| crystal | case | functional | remark | C_Q(¹⁷O) [MHz] |
|---|---|---|---|---|
| a-InGaZnO₄ at a low density of 5.53 g/cm³ | O atom (bonded to 1 In, 1 Ga and 1 Zn; 3.68 Å from the defect) at interstitial H (charge -1; as a hydroxyl; nearest metals Zn at 2.4 Å, Zn at 2.6 Å, In at 2.8 Å, Zn at 3.2 Å and In at 3.3 Å) | LAK on r²SCAN geometries | such values missed their lab check; a learned potential made the glass; metals trap two of the electrons, and in HSE06 such forms are almost never as stable as charge +1; the sign means little, as η is near 1 | -4.47 |